First-principles data

With r²SCAN, we obtain for a Ga atom (bonded to 4 O; 3.93 Å from the defect) at interstitial H (charge -1; as H on metal; nearest metals Zn at 1.7 Å, Zn at 1.7 Å, Ga at 3.3 Å, Zn at 3.5 Å and In at 3.7 Å) in InGaZnO4 in a low-density amorphous state at 5.53 g/cm³ (remark: not checked against measurements; a learned potential made the glass; usually not the lowest form at this charge; without the cell's charged background, about 0.2 eV higher per unit of positive charge; with the core hole its sign may differ) an initial-state ΔBE(Ga 1s) vs. the Ga mean in the defect-free film of -0.06 eV and a Ga 1s binding energy shift in the initial-state approximation, relative to the same atom without the defect of -0.21 eV.